DFT results

| formula | symmetry | system | expt. | method | remark | result |
|---|---|---|---|---|---|---|
| cubic Hf3TaN | Pm-3m, cubic | - | - | rev-vdW-DF2 | - | formation energy -0.77 eV per atom |
| rhombohedral HgZn4S4Se | R3m, rhombohedral | - | - | PET-OMAD-S (machine-learned potential) | - | bulk elastic modulus 68 GPa |
| rhombohedral Al2AsSb | R3m, rhombohedral | - | - | DFT (PBEsol) | - | electron band mass 0.10 m_e |
| cubic TiCo4Pt | F-43m, cubic | - | - | DFT-LDA | - | net spin moment 0.88 μB per atom |
| monoclinic In2TeS4 | C2/m, monoclinic | - | - | HSE06+D3 | - | calculated minimum direct energy gap 1.970 eV |
| orthorhombic W2SiGe3 | Amm2, orthorhombic | - | - | SCAN | - | formation energy -0.01 eV per atom |
| InGaB2N4 | I-42m | -0.8% biaxial strain in the (110) plane | - | PET-OMat-S (machine-learned potential) | - | Tr(κL)/3 at 300 K 26.71 W/m·K; Tr(κL)/3 at 300 K with zero isotopic mass variance 27.18 W/m·K |
| tetragonal VZrCN | I4_1md, tetragonal | - | - | hybrid DFT (HSE06) | doubtful: it includes the strain energy of another functional's geometry | formation energy -0.96 eV per atom |
| tetragonal HfPtO4 | I4_1md, tetragonal | - | - | SevenNet-l3i5 (machine-learned potential) | - | Hill-averaged shear modulus GH 68.77 GPa; Hill-averaged Young's modulus 186.7 GPa; elastic stiffness constant C11 409.9 GPa; elastic stiffness constant C12 32.19 GPa; elastic stiffness constant C13 186.9 GPa; elastic stiffness constant C33 362.8 GPa |
| CaSnP2O8 | C2/m | - | - | MACE-MPA-0 (machine-learned potential) | - | bulk elastic modulus 71 GPa |
| monoclinic VPtGe | P2_1/m, monoclinic | - | - | DFT (r2SCAN) | - | d_min(V–first shell) 2.602 Å; maximum first-shell V–neighbour separation r_max 2.983 Å |
| orthorhombic LiNaNb2S6 | Pmm2, orthorhombic | - | - | vdW-DF3-opt2 | - | calculated minimum direct energy gap 0.348 eV |
| alpha-Ta2C | - | - | formation enthalpy -203 kJ/mol, or -0.7013 eV/atom (298 K) | BEEF-vdW | - | formation energy -0.64 eV per atom |
| MgCd3S4 | I-42m | - | - | r²SCAN+rVV10+SOC | - | V/N 24.3 A^3/atom |
| rhombohedral MgYScHfO6 | R3, rhombohedral | -3.6% (0001) biaxial strain, out-of-plane dimension fixed | - | HSE06+BSE | - | Eb^exc of the direct-exciton ground state 0.906 eV; lowest bright exciton energy 5.608 eV; n_BSE(589 nm) 2.091 |
| trigonal CaInVF6 | P312, trigonal | uniaxial ε_[0001] = -2.25%, ε⊥ = 0 | - | PET-OMat-S (machine-learned potential) | without LO-TO splitting | highest-frequency Γ mode without LO–TO splitting 472 cm⁻¹ |
| rhombohedral Ge3Si11 | R3m, rhombohedral | uniaxial strain ∥ [1-100]: +2.4% | - | DFT (PBEsol) | without LO-TO splitting | highest-frequency Γ mode without LO–TO splitting 490 cm⁻¹ |
| NiAgC4N4 | Cmcm | - | - | r²SCAN+D3(BJ) | - | V/N 16.0 A^3/atom |
| Ir5Rh | P4/mmm | - | - | PBEsol+DMFT | - | maximum dynamically screened moment of a d shell in the paramagnetic state 0.092 Bohr magnetons; maximum instantaneous local moment of a d shell 1.290 Bohr magnetons; m*/m_band 1.036 |
| cubic Cs3AgBr4 | Pm-3m, cubic | - | - | DFT-LDA | - | bulk elastic modulus 20 GPa |
| orthorhombic CoBiS | Pmn2_1, orthorhombic | - | - | SevenNet-l3i5 (machine-learned potential) | - | V/N 18.6 A^3/atom |
| rhombohedral Pb2Bi2STe4 | R3m, rhombohedral | - | - | rVV10 | - | formation energy -0.30 eV per atom |
| tetragonal Li2SrTiO4 | I-42m, tetragonal | - | - | PBEsol+D3(BJ) | - | bulk elastic modulus 93 GPa |
| La2SH4 | R-3m | - | - | DFT-LDA | without LO-TO splitting | highest-frequency Γ mode without LO–TO splitting 1146 cm⁻¹ |
| tetragonal GaAlN2 | P4/mmm, tetragonal | uniaxial strain ∥ [100]: -3% | - | N12 | - | V/N 8.5 A^3/atom |
| Ga2GeSe | I-42d | - | - | DFT (PBEsol) | - | V/N 23.6 A^3/atom |
| MgHg4S5 | I-4m2 | - | - | BLYP+D3(BJ) | - | V/N 24.9 A^3/atom |
| tetragonal Sr2Cd2SiGe | P4mm, tetragonal | - | - | DFT-LDA | - | DOS within ~0.2 eV of EF 0.216 states/eV per atom |
| monoclinic Cs3RbLi2P2 | Pm, monoclinic | uniaxial strain ∥ [100]: +3% | - | DFT (r2SCAN) | - | strain energy per atom 0.698 meV atom⁻¹; stress along the uniaxial loading direction (positive for tension) 0.203 GPa |
| Sn9C | R3m | - | - | DFT (r2SCAN) | - | V/N 31.6 A^3/atom |
| monoclinic Li2Al2SSe3 | C2, monoclinic | - | - | DFT (PBEsol) | - | static dielectric constant ε0 7.4 |
| cubic LiZrIrNi | F-43m, cubic | - | - | hybrid DFT (HSE06) | - | DOS within ~0.2 eV of EF 0.209 states/eV per atom; mean carrier speed at the Fermi energy 4.173 10⁵ m/s; elastic stiffness constant C11 146.8 GPa; elastic stiffness constant C12 148.8 GPa; elastic stiffness constant C44 58.94 GPa |